At the BEEF-vdW level, Ag1 Au2 Ca1 In3 Y2 (Imm2) shows a mean density of states in a window of roughly ±0.4 eV centred on E_F of 0.466 states/eV per atom.

At the PBEsol level, O4 Ta1 Ti1 (P21/c) shows a mean density of states in a window of roughly ±0.4 eV centred on E_F of 0.510 states/eV per atom, a spin polarization near the Fermi level of 51.41 % and a largest local magnetic moment (spin contribution) of 0.639 Bohr magnetons.

At the LAK level, Cr1 Pt9 Sc2 (P4/mmm) shows a mean density of states in a window of roughly ±0.4 eV centred on E_F of 0.781 states/eV per atom, a spin polarization near the Fermi level of 24.41 % and a largest local magnetic moment (spin contribution) of 3.321 Bohr magnetons.

According to HSE06, Co2 Mn1 Pd9 (P4/mmm) has a mean density of states in a window of roughly ±0.4 eV centred on E_F of 0.487 states/eV per atom, a spin polarization near the Fermi level of -53.66 % and a largest local magnetic moment (spin contribution) of 4.448 Bohr magnetons.

At the TPSS level, Ca4 Ir2 N4 Pd1 Pt1 (Fmmm) shows a mean density of states in a window of roughly ±0.4 eV centred on E_F of 0.353 states/eV per atom.

At the PBEsol level, Cr2TaNbC4 (R-3m) (R-3m order with 40% unlike pairs) shows a mean density of states in a window of roughly ±0.4 eV centred on E_F of 0.597 states/eV per atom, a spin polarization near the Fermi level of 36.27 % and a largest local magnetic moment (spin contribution) of 1.513 Bohr magnetons.

At the r2SCAN level, neptunium trihydride (P-3m1) ((0001)-plane biaxial strain: +2.4%) shows a mean density of states in a window of roughly ±0.4 eV centred on E_F of 0.516 states/eV per atom, a ΔE vs. the undeformed cell of 7.857 meV per atom and an average in-plane normal stress (+ tensile, − compressive) of 4.661 GPa.

According to r2SCAN, Ni2AuIn (Fm-3m) has a mean density of states in a window of roughly ±0.4 eV centred on E_F of 0.602 states/eV per atom.

At the r²SCAN+D3(BJ)-ATM+SOC level, C5 Ti2 W1 Zr2 (R-3m) shows a mean density of states in a window of roughly ±0.4 eV centred on E_F of 0.230 states/eV per atom.

According to r2SCAN, Ag12 Au1 Cu1 (Cmmm) (under uniaxial strain of +1% in the [100] direction, other dimensions fixed) has a mean density of states in a window of roughly ±0.4 eV centred on E_F of 0.254 states/eV per atom.

At the BEEF-vdW level, Ag7 Co5 Cu2 (P4/mmm) shows a mean density of states in a window of roughly ±0.4 eV centred on E_F of 0.928 states/eV per atom, a spin polarization near the Fermi level of -71.17 % and a largest local magnetic moment (spin contribution) of 1.768 Bohr magnetons.

At the TM level, Ir3 O8 Ta1 (R-3) shows a mean density of states in a window of roughly ±0.4 eV centred on E_F of 0.415 states/eV per atom.

According to r²SCAN+SOC, Ga1 N2 Ti3 (P63/mmc) (pressurized to 7.5 GPa) has a mean density of states in a window of roughly ±0.4 eV centred on E_F of 0.452 states/eV per atom.

At the HISS level, Al4 Co5 Ni1 Ti2 (I4/mmm) (under uniaxial strain of +0.5% in the [001] direction) (remark: doubtful: the cells may differ in a second way, such as a distortion that only some of them made, so their differences needn't come from the stated change) shows a mean density of states in a window of roughly ±0.4 eV centred on E_F of 0.356 states/eV per atom, a ΔE vs. the undeformed cell of -6.161 meV per atom and an applied uniaxial stress (σ > 0 for tension) of -7.092 GPa.

According to r²SCAN+D3(BJ), As1 Ga3 N5 Sb3 (P3m1) (pressurized to 3 GPa) has a mean density of states in a window of roughly ±0.4 eV centred on E_F of 0.213 states/eV per atom.

At the r2SCAN level, anticotunnite magnesium germanide (biaxially strained by +1.6% in the (001) plane, cell otherwise fixed) shows a mean density of states in a window of roughly ±0.4 eV centred on E_F of 0.154 states/eV per atom, a ΔE vs. the undeformed cell of 4.096 meV per atom and an average in-plane normal stress (+ tensile, − compressive) of 2.065 GPa.

According to HSE06, C2 Ga1 W3 (P63/mmc) (biaxially strained by -2.4% in the (0001) plane, cell otherwise fixed) has a mean density of states in a window of roughly ±0.4 eV centred on E_F of 0.480 states/eV per atom.

At the r²SCAN+rVV10 level, ordered ZrSe1.6Te0.4 (P3m1) ((0001)-plane biaxial strain: -1%) shows a mean density of states in a window of roughly ±0.4 eV centred on E_F of 0.200 states/eV per atom, a ΔE vs. the undeformed cell of 2.311 meV per atom and an average in-plane normal stress (+ tensile, − compressive) of -1.312 GPa.

According to r²SCAN-L, Se5 Ta1 (Cmcm) (pressurized to 3 GPa) has a mean density of states in a window of roughly ±0.4 eV centred on E_F of 0.370 states/eV per atom.

At the mBEEF level, Ge4 Hg1 Ir8 Li3 (I4/mmm) (remark: doubtful) shows a mean density of states in a window of roughly ±0.4 eV centred on E_F of 0.244 states/eV per atom.

According to PBEsol, As1 In4 N2 P1 (Pm) has a mean density of states in a window of roughly ±0.4 eV centred on E_F of 0.059 states/eV per atom and an energy relative to the ordered Pmm2 structure of -65.25 meV per atom.

At the r2SCAN level, ordered VPdGe0.5Si0.5 (Pmc21) shows a mean density of states in a window of roughly ±0.4 eV centred on E_F of 0.670 states/eV per atom, a spin polarization near the Fermi level of 24.43 %, a G_VRH of 71.30 GPa, an E_VRH of 180.9 GPa, a largest local magnetic moment (spin contribution) of 1.477 Bohr magnetons and a ν_VRH of 0.269.

According to r2SCAN, As2 Mg6 Mn1 (P-62m) (ordered P-62m structure with 50% unlike-atom pairs) has a mean density of states in a window of roughly ±0.4 eV centred on E_F of 0.406 states/eV per atom, a spin polarization near the Fermi level of -62.52 % and a largest local magnetic moment (spin contribution) of 4.032 Bohr magnetons.

According to r2SCAN, C8 Nb3 Si5 (P3m1) (pressurized to 3 GPa) has a mean density of states in a window of roughly ±0.4 eV centred on E_F of 0.329 states/eV per atom.

At the PBEsol level, B1 Hg1 Mg2 N3 (I4/mmm) shows a mean density of states in a window of roughly ±0.4 eV centred on E_F of 0.168 states/eV per atom, a G_VRH of 25.54 GPa, an E_VRH of 71.39 GPa, an elastic constant C11 of 140.6 GPa, an elastic constant C12 of 127.8 GPa and an elastic constant C13 of 91.23 GPa.

According to rev-vdW-DF2, Mo3 Nb1 Se6 Te2 (P3m1) (remark: doubtful: the average over energy may be far from the value at the Fermi level itself, and can even change the other way) has a mean density of states in a window of roughly ±0.4 eV centred on E_F of 0.278 states/eV per atom.

At the LDA level, Bi1 Fe1 O4 (I41/a) (pressurized to 6 GPa) shows a mean density of states in a window of roughly ±0.4 eV centred on E_F of 0.308 states/eV per atom, a spin polarization near the Fermi level of 66.95 % and a largest local magnetic moment (spin contribution) of 2.630 Bohr magnetons.

At the r2SCAN level, La1 Mn2 N1 Sn2 (Cmmm) (at the lattice parameters of LaMn2Ge2N) shows a mean density of states in a window of roughly ±0.4 eV centred on E_F of 0.463 states/eV per atom and a largest local magnetic moment (spin contribution) of 2.592 Bohr magnetons.

At the PBEsol level, Al4 Cu2 Mo1 Nb1 (C2) (remark: doubtful: it relaxed to a cell whose proportions differ from the given one's by over 8%) shows a mean density of states in a window of roughly ±0.4 eV centred on E_F of 0.620 states/eV per atom and an energy relative to the ordered P-4m2 structure of -4.387 meV per atom.

According to PBEsol, TaPt6Pb (Amm2) (-0.5% biaxial strain in the (100) plane) has a mean density of states in a window of roughly ±0.4 eV centred on E_F of 0.524 states/eV per atom, a ΔE vs. the undeformed cell of 0.677 meV per atom and an average in-plane normal stress (+ tensile, − compressive) of -1.336 GPa.

According to MS-B86bl, Ta12RhAuSb2 (Pmm2) (+1.6% biaxial strain in the (001) plane, other dimensions held) has a mean density of states in a window of roughly ±0.4 eV centred on E_F of 0.833 states/eV per atom.

At the OFR2 level, TaRh2 (I41/amd) shows a mean density of states in a window of roughly ±0.4 eV centred on E_F of 0.576 states/eV per atom.